* bare (110)-oriented tungsten surface, surface W atom (bonded to H and 10 W, and to 2 C of the adsorbate; 0.1 Å above the adsorbate-free surface's top heavy atom) beside intact adsorbed acetylacetone (enol), 0.88 nm⁻² coverage: r2SCAN+rVV10 r(W-H) 2.03 angstrom, shortest W–W bond length 2.72 angstrom, maximum W–W bond length 3.19 angstrom, shortest surface–adsorbate W–C distance 2.38 angstrom, longest surface–adsorbate W–C bond 2.54 angstrom
* IGZO [P2/m, monoclinic], Va_O–Hf_In pair, cation-ordered cell, In site with 6 O neighbours (mean In–O 2.19 Å), O site with 1 Ga + 3 In neighbours (mean 2.15 Å), total moment 1 μB at q = +2 and 0 μB at q = +1, metastable configuration at q = +1: HISS (remark: one charge is never the lowest (negative U); the pair isn't bound at some charges; such values missed their lab check) free-to-bound emission linewidth at 0 K (hole capture in charge state +1) 0.47 eV
* titanium carbide [Fm-3m, cubic], tungsten diffusing by the vacancy mechanism, substitutional on the Ti site, paired with V_Ti: optB86b-vdW on r2SCAN geometries (remark: not checked against measurements; a lower, disordered structure isn't counted) binding energy of the solute–vacancy pair (positive values mean binding) -0.14 eV
* aqueous-phase reaction of In(OH)2(OGa(OH)2(H2O))(H2O) with H2O2 to give In(OH)2(OOH)(H2O) and Ga(OH)3(H2O), undissociated solutes at 1 mol L⁻¹ in pure water, no explicit solvent molecules: DLPNO-CCSD(T)/CBS//B3LYP-D4 plus ωB97M-V/SMD solvation (remark: checked against only a few measurements) Gibbs free energy change for the reaction at 25 °C 44.5 kJ/mol
* a-SiO2 (4.1 OH/nm²), bis(ethylcyclopentadienyl)ruthenium adsorbed on a full inhibitor layer of tris(dimethylamino)(methyl)silane (bound by SiMe(NMe2)3 + H* → SiC5H15N2* + C2H7N; 1.4 per nm²), less one molecule per cell,, 1.45 nm² periodic slab model: r2SCAN+rVV10 (remark: one patch of a glass that a learned potential made; the slab has a lower form) closest approach of the molecule's Ru to any surface H atom 2.47 angstrom, vertical distance of the precursor's Ru above the undisturbed layer's highest heavy atom -0.6 angstrom, net molecular charge in the adsorbed state (Bader partitioning) 0.07 e
* wurtzite AlN [P63mc], Nb on Al's site: DFT-HSE06 (remark: less sure for a partly filled d or f shell; the host's gap may be too narrow) double donor level (2+/+) above Ev 2.76 eV, double donor level (2+/+) below Ec 2.84 eV, donor level (+/0) above Ev 3.53 eV, donor level (+/0) below Ec 2.07 eV, acceptor level (0/−) above Ev 5.14 eV, acceptor level (0/−) below Ec 0.46 eV
* the first intermediate in the aqueous cleavage of the Si-O bond of Si(OSiH3)3-OH (a cluster model of SiO2) by HF with H3O⁺, 3 further explicit waters, etchant at 1 mol/L, its parts already together, associative path; at this point: adduct: B3LYP-D4/C-PCM interatomic distance r(Si-O) for the bond to the departing group 1.706 angstrom, Si–F bond distance (new bond) 1.737 angstrom, ∠(new ligand–central atom–leaving group) 88 deg
* isolated Cu adatom on Ru(0001) whose top layer contains W at a fraction of 1/4: DFT-PBEsol (remark: not checked against measurements; the added element's arrangement is assumed) lowest hopping diffusion barrier 0.163 eV
* wurtzite-structure Al0.83Sc0.17N with 8.33% of its cation sites occupied by Y, zero stress, one Al36Sc8Y4N48 special quasirandom structure (SQS): r2SCAN+rVV10 mean Z* of Al normal to the c axis 2.61 e, average Born effective charge of Al along the c axis 2.72 e, mean Z* of Y normal to the c axis 3.09 e, average Born effective charge of Y along the c axis 3.36 e, mean Z* of Sc normal to the c axis 3.01 e, average Born effective charge of Sc along the c axis 3.29 e
* isolated slab with 6 metal-atom layers built from bulk P42/nmc Hf0.5Zr0.5O2 in the (001) orientation, hkl for a 3.6 × 3.6 × 5.2 Å cell, Hf/Zr planes alternating, 1 × (O → NH) per face per 26 Å²: one-shot HSE06 on r2SCAN+rVV10 orbitals and geometries (remark: not checked against measurements) γ_surf (mean of both faces, relative to the crystal and free NH3 and H2O at 0 K) 1.92 J/m^2, energy with respect to the bulk monoclinic (P21/c) phase and isolated NH3 and H2O molecules at 0 K 638.1 meV per cation, total energy of the corresponding bulk phase relative to the bulk m-phase (P21/c) 125.5 meV per cation, E(products) − E(reactants) per O replaced by NH when the bare slab reacts with NH3 and liberates H2O 0.999 eV
* intermetallic LiCu2Sn [P63/mmc, hexagonal], structure optimized with r2SCAN: r2SCAN + spin-orbit coupling average Fermi velocity 10.2 ×10⁵ m/s
* gaseous MoCpH, name: (cyclopentadienyl)hydridomolybdenum: ωB97M-V//ωB97X-D3(BJ) (remark: a ground state's spin is unsure) ground-state spin multiplicity (2S + 1) 3
* chlorinated (-111) facet of m-HfO2 carrying 9.2 Cl per square nanometre, reaction Hf(NMe2)* + Cl* + HNMe2(g) → Hf(NMe2)2* + HCl(g) at a top Hf atom (originally bonded to 4 O and 3 Cl), in-plane supercell area: 1.31 nm2: rev-vdW-DF2//r2SCAN+rVV10 (remark: not checked against measurements; includes the strain of a crowded layer; may include a rearrangement of the surface) reaction energy of the ligand's uptake 0.80 eV
* the gas-phase dissociation InEt⁺ → In + C2H5⁺: ωB97M-V//ωB97X-D3(BJ) (remark: not checked against measurements) fragmentation energy at 0 K 2.97 eV
* otherwise clean Si0.5Ge0.5(001)-2×1 with its in-plane lattice constant fixed to that of Si (strain −2.0%), reaction Cl* + H* → HCl(g) (recombinative desorption) at the two atoms of one dimer (Si-Cl and Ge-H), 2.36 nm² simulation cell: rev-vdW-DF2//r2SCAN+rVV10 (remark: r2SCAN+rVV10 missed its lab check on barriers; no saddle was found; one random arrangement of the alloy) activation energy Ea 2.15 eV, maximum uphill energy along the full pathway through desorption, from any state to any later one 2.15 eV
* t-phase ZrO2 (P42/nmc) with 3.12% Ca (cation-site basis) and 1.56% compensating O vacancies (O-site basis), epitaxially strained to the (001) plane of the polar phase at -1% biaxial strain, in its own lowest-energy orientation, single Zr31CaO63 SQS: HSE06 on r2SCAN+rVV10 geometries (remark: not checked against measurements) offset of the highest occupied level from that of the polar Pca2_1 film, aligned at the anions -0.07 eV, E_CBM − E_CBM(polar Pca21 film), aligned at the anions 0.39 eV
* gaseous CrOCl4, name: tetrachlorooxochromium: PBE0-D3(BJ)//ωB97X-D3(BJ) (remark: not checked against measurements; the double hybrid and the other functionals disagree) IE_v 10.61 eV, adiabatic ionization potential with rearrangement of the cation 9.52 eV
* a-Al2O3 (7.2 OH/nm²), bis(cyclopentadienyl)dihydridomolybdenum adsorbed on a full inhibitor layer of acetylacetone (enol) (bound by Hacac + OH* → C5H7O2* + H2O; 3.6 per nm²), 1.11 nm² periodic slab model: r2SCAN+rVV10 (remark: one patch of a glass that a learned potential made; the slab has a lower form) closest-contact distance r_min from adsorbate H to inhibitor H 2.19 angstrom, vertical distance of the precursor's Mo above the undisturbed layer's highest heavy atom 2.4 angstrom, net molecular charge in the adsorbed state (Bader partitioning) 0.00 e
* the gas-phase ion-pair formation e⁻ + BCl3(AsH3) → BCl3⁻ + AsH3⁺ + e⁻: CCSD(T)//ωB97X-D3(BJ) (remark: not checked against measurements) thermodynamic threshold energy at 0 K 9.12 eV
* isolated slab with 6 metal-atom layers built from bulk ferroelectric Pca21 ZrO2 in the (001) orientation, polar direction [001], NH3 taken up on top and bottom (1 each per 27 Å² cell), faces identified by the polarization of the freshly cut slab: r2SCAN+rVV10 (remark: not checked against measurements) total energy of the corresponding bulk phase relative to the bulk m-phase (P21/c) 34.8 meV per cation
* the gas-phase abstraction Ru(cymene)(tmm) + H → Ru(cyclo[C(CH(CH2)(CH3))CHCHC(CH3)CHCH])(tmm) + H2, cymene: p-cymene, tmm: trimethylenemethane: ωB97X-D3(BJ) ΔS of reaction at 1 bar and 298 K 23.7 J/(mol K), ΔZPVE from reactants to products -13.1 kJ/mol
* bare Si(100), with buckled dimers (p(2×2)), F atom (in F3Si; bonded to Si; one of 3 alike) of reacted SiF4 (split into F3Si (on Si) and F (on Si)), coverage 0.85 per nm²: PBEsol ΔSCF on r2SCAN+rVV10 geometries (remark: its lab check passed, but had no case like this; other products may be lower) F 1s binding energy (referenced to the vacuum level of the adsorbate-free surface, calibrated to one measured line) 691.64 eV
* intermetallic MgGa [I41/a, tetragonal], structure optimized with r2SCAN: r2SCAN + spin-orbit coupling + Boltzmann transport with a constant relaxation time (remark: the same calculation in r2SCAN missed its lab check on Hall coefficients for a constant mean free path) normal Hall coefficient at 295 K (low field along a, negative for n-type conduction) -0.088 ×10⁻¹⁰ m³/C, ordinary Hall coefficient R0 in the low-field limit (T = 295 K, H ∥ c, negative for electrons) 1.83 ×10⁻¹⁰ m³/C, ordinary RH at 295 K (low-field limit, directional average, negative if electron-like) 0.552 ×10⁻¹⁰ m³/C
* S⁻ + ReS2⁺ ion-pair channel of gas-phase ReS3 under electron impact: PBE0-D3(BJ)//ωB97X-D3(BJ) (remark: not checked against measurements; a ground state's spin is unsure) thermodynamic threshold energy at 0 K 11.28 eV
* Si3N4/GaN stack with interfaces on the polar GaN faces, mean line of the regular N atoms inside the GaN in a stack: r2SCAN ΔSCF on HSE06 geometries (remark: one small model of the interface) nitrogen 1s core-electron binding energy (ref. GaN VBM, single-line experimental calibration) 395.70 eV
* the gas-phase dissociation BCl3(NMe3) → BCl3 + NMe3: ωB97M-V//ωB97X-D3(BJ) (remark: not checked against measurements) bond dissociation energy (BDE) at 0 K 1.33 eV
* amorphous-phase Ga2O3, Ga atom (neighbours O at 1.88, 1.88, 1.89, 1.94 and 2.20 Å; nearest metal Ga at 3.05 Å; 3.13 Å from the defect) at interstitial H (charge +1; as a hydroxyl; nearest metals Ga at 2.3 Å, Ga at 2.4 Å, Ga at 2.5 Å, Ga at 2.7 Å and Ga at 3.1 Å): DFT-r2SCAN (remark: such values missed their lab check; a learned potential made the glass) ⁷¹Ga C_Q -20.8 MHz, asymmetry parameter η of the electric field gradient tensor 0.75
* a single Mo adatom on Ta(110) with Bi in a quarter of its top layer: r2SCAN+rVV10 (remark: not checked against measurements; the adatom is metastable, as it's lower once it enters or rearranges the surface; it may sink or react before it hops; a lower route may have been missed; the adatom is partly embedded, or the surface buckles under it; probably depends on the cell's size; the added element's arrangement is assumed) adatom migration barrier for hopping in the second most favourable direction 1.127 eV
* anatase TiO2:La,Ta (1 La and 1 Ta at Ti sites, 16-formula-unit cell), minimum-energy configuration among those examined, symmetry C2, at zero applied stress: r2SCAN+rVV10 (remark: not checked against measurements) calculated energy band gap 2.35 eV
* the reaction H2* → 2 H* on Rh(111) precovered with 1.3 acac per nm², 1.57 nm² cell, acac: acetylacetonate: harmonic transition-state theory on rev-vdW-DF2 (remark: this method missed its lab check on clean surfaces' barriers) log10 kb (s⁻¹ per site, unit coverages) at 300 °C 8.5, base-10 logarithm of the reaction probability per incident gas molecule at 300 °C, if not blocked by the layer 0.0
* Me2AlCl on bare GaSb(110), non-dissociative adsorption, θ = 0.63 nm⁻²: r2SCAN+rVV10 surface preparation energy (distortion to the adsorption geometry) 0.27 eV, ΔE_def of the adsorbate 0.66 eV, adsorbate-surface interaction energy E_int at the adsorbed geometry -2.31 eV, Ec^nl contribution to E_ads -0.34 eV
* gas-phase dissociative ionization e⁻ + GaCl2(OMe) → GaCl(OMe)⁺ + Cl + 2 e⁻: ωB97M-V//ωB97X-D3(BJ) (remark: not checked against measurements) thermodynamic threshold energy at 0 K 11.97 eV